DFT-PBEsol gives GaScAl₂O₆ [R3] (remark: doubtful) a harmonic mean of the directional hole effective masses of 1.074 m_0.